PdPt2Al (P4/mmm) was studied in r2SCAN, where its Debye temperature from elastic wave velocities equals 325.5 K.

Within PBEsol, AlB2P2Sb (P3m1, no. 156) is found to have a Debye temperature from elastic wave velocities of 565.1 K.